r2SCAN run on HoPr2Si2 (100) in P4/mbm finished: work function Φ = 3.28 eV
RPA, on RPBE's structures run on L21 AlCu2Ti (110), sites: 1 finished: OH adsorption energy (RPA) = -1.32 eV
HSE06 run on O3W in R3c finished: calculated VBM–CBM gap = 3.53 eV; vs expt.: O3W (phase not stated): band gap 2.8 eV (indirect, approximate)
r2SCAN+rVV10 run on CuGe3Y2 in Fmmm finished: Wulff shape elongation = 1.09, flatness of the equilibrium crystal habit = 1.01, weighted surface energy γ̄ (Wulff shape) = 1.12 J/m², formation energy ΔE_f for a 5 nm crystallite = -0.580 eV/atom, sphericity of the Wulff shape = 0.93
r2SCAN+rVV10 run on Ho4In3 in R-3 finished: mass per unit volume = 9.08 g cm⁻³, formation energy with respect to competing phases = 37 meV/atom, N(E_F) = 0.72 per eV per atom
r2SCAN, harmonic run on AlCu18O36Sc17 in P-3m1, element: Al finished: square root of the one-axis MSD of aluminum atoms at 298 K calculated with the r²SCAN functional = 0.068 angstrom
the study of adsorption in HSE06 (starting from r2SCAN's structures) run on GeN4SnZn2 (010) in Pmn21 finished: E_ads of CO (HSE06) = -0.31 eV
r2SCAN+rVV10 run on C2O6Ti in Pa-3 finished: modulus of rigidity (G) = 14 GPa, tensile modulus = 38 GPa